Simulation summary

With r2SCAN+D3(BJ), we obtain for VSn2S4Se2 in C2/m, no. 12 a formation energy per atom of -0.62 eV atom⁻¹.

With r2SCAN, we obtain for a (1 0 0) slab of potassium hydrogen sulfide in Cmcm, no. 63 (9.3 Å thick layer) an E_vac − E_VBM of 4.76 eV.

With LDA, we obtain for Pb substituting for Ti (3-fold site) in TiO in P-62m (1 in 18) (remark: doubtful: it includes the strain energy of another functional's geometry) a substitution energy E_sub of 4.96 eV.

With r2SCAN+D3(BJ), we obtain for the point defect V_Ga^{0} (next to 1 In and 3 Te) in InGa2TeSe2 in P3m1, no. 156 (48-atom simulation cell, with respect to the elemental phases) a defect formation enthalpy ΔH_f of 2.28 eV.

With r2SCAN, we obtain for a (1 0 0) slab of Ti4VIr3 in I4/mmm, no. 139 (6.5 Å thick layer) a computed electronic band gap of 0.00 eV.

Calculations on a (0 0 1) slab of K2NiF4-type potassium tetrafluorocobaltate(II) in I4/mmm, no. 139 (19.6 Å thick layer) with PBEsol yield a surface formation energy of 0.19 J/m^2.

Calculations on Cu4Rh2TiAl5 in I4/mmm, no. 139 with PBEsol yield a computed electronic band gap of 0.00 eV.

Calculations on the point defect Bi_Ti in NiCr2TiO6 in R3, no. 146 (1/4 substitution) with PBEsol yield a net magnetic moment of the simulation cell (spin only) of 15 μB and a maximum site-projected spin moment of 2.386 μB.

With PBEsol+DMFT, we obtain for Ni substituting for Si (site 3 of 3) in HP2-SiS2 in P21/c (1 in 12) a highest long-lived on-site d-electron moment in the paramagnetic (PM) phase of 0.000 μB and a maximum instantaneous local moment of a d shell of 0.955 μB.

Calculations on the point defect Vac_V^{0} in SrV2O5 in P21/m, no. 11 (32-atom simulation cell) with r2SCAN (remark: doubtful: a label or description may not fit the structure that was computed) yield an average outward displacement of the defect's nearest neighbors of 1.185 angstrom.

Calculations on Ni10AlIn5 in Immm, no. 71 with r2SCAN yield an average bond length from In to its 12 closest atoms of 2.717 angstrom.

Calculations on the point defect I_Te (4-fold site) in SnAsTe3 in P-1, no. 2 (1/18 substitution) with PBEsol yield an electronic density of states near the Fermi level (within about 0.4 eV) of 0.359 states/eV per atom.

Calculations on the (010) surface of In3GaPSb3 in Cm (4.4 Å film) with GAM yield an E_vac − E_VBM of 4.85 eV.

With HSE06, we obtain for a (1 0 1) slab of Hf4ZrCo5 in P4/mmm, no. 123 (9.2 Å thick layer) (remark: doubtful: it includes the strain energy of another functional's geometry) a surface formation energy of 2.65 J/m^2.

With HSE06, we obtain for the point defect Cu_Pb in pyrite-type lead(IV) oxide (1/8 substitution) a computed HOMO-LUMO gap of 0.000 eV, a net magnetic moment of the simulation cell (spin only) of 1 μB and a maximum site-projected spin moment of 0.884 μB.

With r2SCAN, we obtain for the point defect V_Sc^{0} in ScAgZn2 in F-43m, no. 216 (32-atom simulation cell) an electronic density of states near the Fermi level (within about 0.4 eV) of 0.404 states/eV per atom.